At the CCSD(T)//PBE0-D3(BJ) level, the gas-phase reaction MoF(OH)4 → MoF(OH)3 + OH (remark: not checked against measurements) shows a bond-breaking enthalpy at 298 K of 341.1 kJ/mol.
At the CCSD(T)//PBE0-D3(BJ) level, the gas-phase reaction GaMe2(CF3) → GaMe(CF3) + Me (remark: not checked against measurements) shows a bond-breaking enthalpy at 298 K of 325.0 kJ/mol.
At the CCSD(T)//PBE0-D3(BJ) level, the gas-phase reaction TiBr2 → TiBr + Br shows a bond-breaking enthalpy at 298 K of 436.2 kJ/mol.
According to CCSD(T)//PBE0-D3(BJ), the gas-phase reaction GeCl3(acac) → GeCl3 + acac (acac: acetylacetonato) (remark: not checked against measurements) has a bond-breaking enthalpy at 298 K of 294.6 kJ/mol.
At the r2SCAN-D4//PBE0-D3(BJ) level, the gas-phase reaction MoCl5(NH2Me) → MoCl5 + MeNH2 (remark: this method missed its lab check) shows a bond-breaking enthalpy at 298 K of 115.1 kJ/mol.
According to PBE0-D3(BJ), the gas-phase reaction Li(C5Me5) → Li + C5Me5 (remark: not checked against measurements) has a bond-breaking enthalpy at 298 K of 292.1 kJ/mol and a molar reaction entropy Δ_rS_m at 298 K and 1 bar of 156 J/(mol K).
At the ωB97M(2)//PBE0-D3(BJ) level, the gas-phase reaction ZnEt2(OH2) → ZnEt2 + H2O (remark: not checked against measurements) shows a bond-breaking enthalpy at 298 K of 21.2 kJ/mol.
According to CCSD(T)//PBE0-D3(BJ), the gas-phase reaction Y(iPr)3 → Y(iPr)2 + iPr (remark: not checked against measurements) has a bond-breaking enthalpy at 298 K of 254.1 kJ/mol.
According to ωB97M-V//PBE0-D3(BJ), the gas-phase reaction FeCpH(CO)2 → FeH(CO)2 + Cp (remark: not checked against measurements; unsure, as CCSD(T) disagrees; a ground state's spin is unsure) has a bond-breaking enthalpy at 298 K of 392.8 kJ/mol, a ΔG (298 K, 1 bar) of 318 kJ/mol, a ΔG (500 K, 1 bar) of 266 kJ/mol and a ΔG (700 K, 1 bar) of 214 kJ/mol.
According to ωB97M(2)//PBE0-D3(BJ), the gas-phase reaction Te(SiH3)Cl → TeCl + SiH3 (remark: spin-orbit coupling is treated only roughly) has a bond-breaking enthalpy at 298 K of 251.0 kJ/mol.
According to CCSD(T)//PBE0-D3(BJ), the gas-phase reaction LaCl2(OEt) → LaCl2 + OEt (remark: not checked against measurements) has a bond-breaking enthalpy at 298 K of 490.8 kJ/mol.
At the PBE0-D3(BJ) level, the gas-phase reaction ZnCl(O2CH) → ZnCl + O2CH (remark: not checked against measurements) shows a bond-breaking enthalpy at 298 K of 401.7 kJ/mol and a molar reaction entropy Δ_rS_m at 298 K and 1 bar of 165 J/(mol K).